Simulation summary

r2SCAN shifted to the HSE06 gap gives monoclinic RbTiVS$_{4}$ in Cm a refractive index at long wavelengths of 3.11, an electronic permittivity of 9.67, a refractive index at 589 nm of 2.15, a birefringence at long wavelengths of 1.222, a birefringence at 589 nm of 0.561 and an onset of direct absorption at 1 per μm of 1.14 eV.
r²SCAN gives hexagonal BaAgAu in P-6m2 a states at the Fermi level of 0.30 per eV per atom.
r²SCAN predicts that cubic Nb$_{6}$NiRu in Pm-3 has a calculated band gap of 0.0 eV.
r²SCAN gives orthorhombic NaCaF$_{3}$ in Pnma an electron density of states mass of 0.58 m_e, an effective density of conduction states at 300 K of 1.1e+19 per cm³, a distance to the next conduction band of 2.02 eV, a hole mass of 9.1 m_e, a hole density of states mass of 11 m_e and an effective density of valence states at 300 K of 8.6e+20 per cm³.
r2SCAN+rVV10 predicts that C10H10N4O2 in C2/c has a field gradient Vzz (O) of -16.5 ×10²¹ V/m², a field gradient's asymmetry (O) of 0.15, a quadrupole coupling size (O) of 10.2 MHz and a highest NQR line (O) of 3.05 MHz.
r²SCAN gives tetragonal Cu$_{3}$CrSe$_{4}$ in I-42m a resistivity times mean free path along worst axis of 49.2 ×10⁻¹⁶ Ω m² and a spin polarisation of current of 97 %.
r2SCAN+U predicts that rhombohedral NaCoAsO$_{4}$ in R-3 has a nearest neighbours (As–O) of 1.65 Å, a nearest neighbours (Co–O) of 2.07 Å and a nearest neighbours (Na–O) of 2.21 Å.
r²SCAN gives tetragonal Rh$_{2}$IrInB in P4/mmm a volume of 14 Å³/atom.